Simulation summary

- lanthanum lutetium oxide (LaLuO3) (space group R-3), (10-11) face, film 9.6 angstroms in thickness: HSE06 ⟨dNN⟩ 2.172 Å, slab thickness between the outermost nuclei 8.915 Å, minimum distance between any two atoms 2.089 Å
- Zr2Rh2Au (100) surface (space group P4/mbm), film 7.3 angstroms in thickness: r²SCAN ⟨dNN⟩ 2.699 Å, slab thickness between the outermost nuclei 5.987 Å, minimum distance between any two atoms 2.647 Å